Calculated properties

1. hexagonal Mo3 Re1 S8 in #187, +3% biaxial strain in the (0001) plane: GGA-PBE (remark: doubtful) DOS within ~0.4 eV of E_F 0.258 states/eV per atom, electron spin polarization in an energy window around E_F 11.99 %
2. YNi2Al3 in P6/mmm: GGA-PBE (remark: doubtful: the average over energy may be far from the value at the Fermi level itself, and can even change the other way) DOS within ~0.4 eV of E_F 0.477 states/eV per atom
3. rhombohedral Fe1 La1 S3 in #160, at 6 GPa: GGA-PBE DOS within ~0.4 eV of E_F 0.674 states/eV per atom, maximum site-projected spin moment 2.007 μB
4. monoclinic Al4 W1 in #8, -0.5% biaxial strain in the (010) plane: GGA-PBE (remark: doubtful) DOS within ~0.4 eV of E_F 0.283 states/eV per atom
5. cubic Co1 O4 Ru2 in #227: WC (remark: doubtful) DOS within ~0.4 eV of E_F 1.341 states/eV per atom
6. monoclinic Mg1 O10 Sr4 Ti3 in #8: GGA-PBEsol DOS within ~0.4 eV of E_F 0.238 states/eV per atom
7. tetragonal Na2 O8 Sc1 Ta2 in #123: GGA-PBE DOS within ~0.4 eV of E_F 0.332 states/eV per atom
8. W3MoS2Te6 in Pm, +1% biaxial strain in the (001) plane: PBE+D3(BJ) DOS within ~0.4 eV of E_F 0.320 states/eV per atom, strain-induced change in total energy 2.214 meV per atom, ⟨σ_∥⟩ (tension positive) 1.585 GPa
9. orthorhombic Nb1 Si8 Ti1 V2 in #25, -2% biaxial strain in the (001) plane: GGA-PBEsol DOS within ~0.4 eV of E_F 0.493 states/eV per atom
10. hexagonal Se3 W1 in #191: GFN1-xTB (tight binding) DOS within ~0.4 eV of E_F 0.521 states/eV per atom, structural energy difference relative to the P4/ncc form 293.4 meV per atom
11. cementite-type Ni₃C, +3.6% uniaxial strain along [001]: GGA-PBEsol DOS within ~0.4 eV of E_F 0.705 states/eV per atom, strain-induced change in total energy 8.021 meV per atom, σ_uniaxial (tensile > 0) 8.035 GPa
12. monoclinic Ge1 Si3 W2 in #6: DFT-LDA DOS within ~0.4 eV of E_F 0.161 states/eV per atom
13. monoclinic Mo5 N6 Nb1 in #12, -3% uniaxial strain along [001]: GGA-PBEsol DOS within ~0.4 eV of E_F 0.432 states/eV per atom, strain-induced change in total energy 20.33 meV per atom, σ_uniaxial (tensile > 0) -21.95 GPa
14. RuFe2Pd in P4/mmm: r²SCAN (remark: doubtful) DOS within ~0.4 eV of E_F 0.556 states/eV per atom, maximum site-projected spin moment 3.455 μB
15. Sn5Cu3O8 in P4mm, -0.75% biaxial strain in the (001) plane: rev-vdW-DF2 DOS within ~0.4 eV of E_F 0.264 states/eV per atom, strain-induced change in total energy 1.316 meV per atom, ⟨σ_∥⟩ (tension positive) -1.540 GPa
16. orthorhombic Co2 P2 Re1 W1 in #31: DFT-LDA DOS within ~0.4 eV of E_F 0.702 states/eV per atom
17. orthorhombic Ca2 In1 in #62, -2% biaxial strain in the (001) plane: PBE+D3(BJ) DOS within ~0.4 eV of E_F 0.774 states/eV per atom
18. hexagonal Pt6 Si6 Ti1 in #191, at 10 GPa: SCAN DOS within ~0.4 eV of E_F 0.460 states/eV per atom, electron spin polarization in an energy window around E_F 7.64 %, maximum site-projected spin moment 0.556 μB
19. orthorhombic Hf1 Nb2 O9 Pb3 in #65: GGA-PBEsol DOS within ~0.4 eV of E_F 0.301 states/eV per atom
20. trigonal Ru1 S8 Ta4 in #164: revPBE DOS within ~0.4 eV of E_F 0.491 states/eV per atom
21. tetragonal Mn1 Ni1 Sb1 in #119: GGA-PBEsol (remark: not the ground state) DOS within ~0.4 eV of E_F 0.564 states/eV per atom, maximum site-projected spin moment 3.576 μB; vs experiment: Mn1 Ni1 Sb1 (half-Heusler, F-43m): ordered moment 3.85 μB (for Mn, spin moment only, XMCD sum rules)
22. FeCoO2 in P3m1: GGA-PBE DOS within ~0.4 eV of E_F 0.952 states/eV per atom, electron spin polarization in an energy window around E_F -75.59 %, maximum site-projected spin moment 3.472 μB
23. cubic Cr2 Fe1 O4 in #227: GGA-PBEsol (remark: doubtful) DOS within ~0.4 eV of E_F 0.451 states/eV per atom, electron spin polarization in an energy window around E_F 85.59 %
24. Nb2Ti6Si7Ge in Pmmm, at 6 GPa: DFT-LDA DOS within ~0.4 eV of E_F 0.589 states/eV per atom